Simulation summary

We ran PW91 on SbB3N4 in Pmm2 and found that its average DOS within approximately ±0.2 eV of the Fermi level is 0.216 states/eV per atom.
When rock-salt SnSb in Fm-3m (+2.4% biaxial strain in the (001) plane) is calculated with PBE+D3(BJ), the average DOS within approximately ±0.2 eV of the Fermi level is 0.469 states/eV per atom, the average Fermi velocity is 12.94 10⁵ m/s, the strain energy per atom is 13.86 meV atom⁻¹ and the half-trace of the in-plane stress tensor (compression negative) is 3.284 GPa.
When In2O3 in P-3m1 (on the lattice of Gd2O3) is calculated with DFT (LDA) (remark: doubtful), the average DOS within approximately ±0.2 eV of the Fermi level is 0.029 states/eV per atom.
When MgAu2 in #139 is calculated with DFT (LDA), the average DOS within approximately ±0.2 eV of the Fermi level is 0.314 states/eV per atom and the average Fermi velocity is 11.01 10⁵ m/s.